AlLiSe4Sn in Imma, no. 74; DFT (r2SCAN); CBM effective mass 0.39 m0
F2NiSe6 in C2/m, no. 12; rev-vdW-DF2; CBM effective mass 1.04 m0
ClHSZr in R3m, no. 160, two-dimensional crystal, 1-layer; GLLB-SC; CBM effective mass 2.63 m0
SiTe3Y in P-31m, no. 162, two-dimensional crystal, 3-layer slab; r²SCAN+D3(BJ); CBM effective mass 0.34 m0
Cl4NaOTa in C2/m, no. 12, two-dimensional crystal, 1-layer; rev-vdW-DF2; CBM effective mass 1.04 m0
Li2TlCl3 in Immm; DFT (r2SCAN); CBM effective mass 0.56 m0
F12NiV2 in P-1, no. 2; LDA+U (remark: doubtful); CBM effective mass 6.87 m0
S2Sb2Te in R3m, no. 160, two-dimensional crystal, 2-layer slab; HISS; CBM effective mass 0.20 m0
CsKSnZn in Ama2, no. 40; hybrid DFT (HSE06); CBM effective mass 0.63 m0
BeSiP2 in Pmn21; hybrid DFT (HSE06); CBM effective mass 0.33 m0
KLi2RbTe2 in P4mm, no. 99; AK13 (remark: doubtful); CBM effective mass 0.75 m0
Ba2AuO2I in R-3m; DFT (r2SCAN); CBM effective mass 0.62 m0
Al2GaIn2Sb5 in I-4m2, no. 119; PBEsol+D3; CBM effective mass 0.03 m0
hafnium disulphide in R-3m, no. 166, two-dimensional crystal, 2-layer slab; MGGAC; CBM effective mass 0.47 m0
Mo2S3Te in C2/m, no. 12; rVV10 (remark: doubtful); CBM effective mass 0.85 m0
Hg2SiTe4 in I-42m, no. 121; HISS; CBM effective mass 0.14 m0
HgSSeTe2Zn3 in Fmm2, no. 42; DFT (r2SCAN); CBM effective mass 0.10 m0
AsNa2O10PTe2 in P1, no. 1; DFT (r2SCAN); CBM effective mass 1.39 m0
In2SeTe in P-3m1, no. 164, two-dimensional crystal, 1-layer; TASK; CBM effective mass 0.23 m0
BaCa2MgO8SiSn in P3, no. 143; DFT (r2SCAN); CBM effective mass 0.54 m0
HfS3 in P21/m; HSE06+D3(BJ); CBM effective mass 0.58 m0
CsMgTlTe2 in C2/m; AM05; CBM effective mass 0.63 m0
AlIn4P2Sb3 in C2, no. 5; DFT (PBEsol) (remark: doubtful: the gap is so narrow that the bands may be inverted); CBM effective mass 0.03 m0
Pb2Se2SrTe in Imm2, no. 44; DFT (PBEsol) (remark: doubtful); CBM effective mass 0.22 m0